Crystal & Space group & Method & Calculated E$_{gap}$ [eV] \\
\hline
Ti$_6$Pd$_7$Al$_{16}$ & Fm$\bar{3}$m & r2SCAN & 0.0 \\
C$_6$H$_4$O$_2$NI & P2$_1$ & HSE06 & 3.1 \\
CsLa$_2$Cl$_8$ & Cmmm & r²SCAN+rVV10 & 0.0 \\
EuCuTeO$_6$ & P$\bar{3}$1c & r2SCAN & 0.4 \\
Pd$_2$VSe$_3$ & P2$_1$/m & HSE06 & 0.0 \\
Ba$_4$BiTe$_2$Br & I4/mmm & HSE06 & 1.0 \\
FeSc$_2$VO$_6$ & P1 & r²SCAN+U & 1.1 \\
Au$_4$InBi$_2$Sb & I4/mmm & HSE06 & 0.0 \\
Fe2Ti3Sb(PO4)6 & P1 & r²SCAN+U & 1.0 \\
Ag$_3$VSe$_4$ & Pmn2$_1$ & HSE06 & 1.0 \\
La$_3$Au$_7$Si$_4$ & C2/m & HSE06 & 0.0 \\
RbTlCu2Br4 & I222 & r²SCAN+rVV10 & 2.6 \\
NH$_4$Fe(SO$_4$)$_2$ & R3 & HSE06 & 3.7 \\
InGaTeO$_6$ & P$\bar{3}$1c & HSE06 & 3.4 \\
Cs$_2$KCrBr$_6$ & Fm$\bar{3}$m & HSE06 & 3.2 \\
NbVSe4 & P2/m & HSE06 & 0.0 \\
Cs2Se5 & P212121 & HSE06 & 1.7 \\
Ba$_3$(SeO$_3$)$_2$Br$_2$ & C2/c & HSE06 & 5.6 \\
BaGa(BO$_3$)F$_2$ & P6$_3$/m & GW (G0W0 from r²SCAN) & 8.6 \\
BaAg$_8$Te$_6$ & R$\bar{3}$ & HSE06 & 0.0 \\
BaCm(CO$_3$)$_2$F & R$\bar{3}$m & HSE06 & 6.2 \\
Rb$_2$KIrF$_6$ & C2/m & r2SCAN & 3.1 \\
Ni2MnPtO8 & P2/m & HSE06 & 0.0 \\
CaMg$_4$Ga & Pmma & r2SCAN & 0.0 \\
AgBi4F13 & I-4 & HSE06 & 5.7 \\
YScZr$_2$N$_4$ & Imma & HSE06 & 0.0 \\
Mg$_2$Pd$_3$Cu & P$\bar{3}$m1 & r2SCAN & 0.0 \\
ordered Sn$_{0.5}$Ge$_{0.5}$Se$_2$ & P$\bar{4}$2c & HSE06 & 1.3 \\
MgMnN2 & R-3m & HSE06 & 2.0 \\
rhombohedral KNa2UBr6 & #146 & HSE06 & 3.2 \\
KBaAu3H6 & R3 & HSE06 & 3.2 \\
EuNiN & P4$_2$/mmc & r2SCAN & 0.0 \\